crystal & symmetry & case & functional & result \\
\hline
Mg2SiO4 & Cmc21 & Mo substituting for Si, 1 in 6 & r²SCAN & substitution energy 3.3 eV \\
CaLaZn & I4mm, tetragonal & - & GGA-PBEsol & second-order elastic constant C$_{13}$ 23.24 GPa; second-order elastic constant C$_{33}$ 48.47 GPa; second-order elastic constant C$_{44}$ 23.91 GPa; ν (Hill average) 0.228; longitudinal acoustic velocity (polycrystalline average) 3.603 km/s; isotropic aggregate V$_{S}$ 2.139 km/s \\
V2MoB6 & P6/mmm & - & GGA-PBEsol & DOS near E$_{F}$ (about ±0.4 eV) 0.423 states/eV per atom \\
triclinic SnAg$_2$BeTe$_3$S & P1, triclinic & - & r²SCAN & harmonic average of the effective mass of holes over crystal directions 0.259 m_0; enthalpy of mixing ΔH$_{mix}$ from the I$\bar{4}$ end members BeAg$_{2}$SnS$_{4}$ and BeAg$_{2}$SnTe$_{4}$ 17.59 meV per atom \\
MoAl$_{3}$Cu$_{2}$ & Imm2, orthorhombic & - & GGA-PBEsol & atomic volume 14 A^3/atom \\
Al2BiSbO8 & Cmmm & (010) surface, 9.8 Å film & DFT-LDA & electron affinity χ 7.1 eV \\
Y$_{3}$Cu$_{2}$Ag & P4/mmm, tetragonal & - & r²SCAN & bulk modulus K 74 GPa \\
V2Ti2O7 & P-1 & - & HSEsol & total magnetic moment per atom 0.4 μB per atom \\